First-principles data

At the B3LYP level, CsNaCdO$_2$ (C2/m) shows a frequency of the lowest Γ-point optical mode (negative values denote imaginary frequencies) of 22.41 cm⁻¹.

At the DFT-r2SCAN level, Ga2AlPAs2 (P3m1) (+0.75% biaxial strain in the (0001) plane) shows a frequency of the lowest Γ-point optical mode (negative values denote imaginary frequencies) of 61.28 cm⁻¹, a lattice thermal conductivity (κ$_{xx}$ + κ$_{yy}$ + κ$_{zz}$)/3 at 300 K of 35.66 W m⁻¹ K⁻¹, a basal-plane (⊥ c) lattice thermal conductivity at T = 300 K of 39.56 W m⁻¹ K⁻¹, a c-axis κ$_{lat}$ at 300 K of 27.85 W m⁻¹ K⁻¹ and a directionally averaged lattice thermal conductivity at 300 K without isotope scattering of 36.34 W m⁻¹ K⁻¹.

At the DFT-PBEsol level, alpha-PbBiVO$_5$ shows a frequency of the lowest Γ-point optical mode (negative values denote imaginary frequencies) of 42.29 cm⁻¹, an orientationally averaged electronic relative permittivity ε$_r$,∞ of 5.370 and a mean long-wavelength refractive index of 2.317.

At the SevenNet-l3i5 (machine-learned potential) level, Sc$_2$ZrN$_3$ (Immm) (-1% uniaxial strain along [010]) shows a frequency of the lowest Γ-point optical mode (negative values denote imaginary frequencies) of 167.7 cm⁻¹.

According to SevenNet-0 (machine-learned potential), AuCdAlS$_3$ (Cm) has a frequency of the lowest Γ-point optical mode (negative values denote imaginary frequencies) of 13.30 cm⁻¹.

According to DFT-HSE06, A15 Ta3Au (Pm-3n) (+0.5% biaxial strain in the (001) plane) has a frequency of the lowest Γ-point optical mode (negative values denote imaginary frequencies) of 77.16 cm⁻¹.

According to DFT-r2SCAN, RbCsGaF5 (Pmmm) has a frequency of the lowest Γ-point optical mode (negative values denote imaginary frequencies) of 53.91 cm⁻¹, an orientationally averaged electronic relative permittivity ε$_r$,∞ of 1.992 and a mean long-wavelength refractive index of 1.411.

At the DFT-r2SCAN level, ZnAlSbTe (R3m) (+2% uniaxial strain along [1-100], other dimensions held) shows a frequency of the lowest Γ-point optical mode (negative values denote imaginary frequencies) of 48.95 cm⁻¹, an orientationally averaged electronic relative permittivity ε$_r$,∞ of 9.143 and a mean long-wavelength refractive index of 3.024.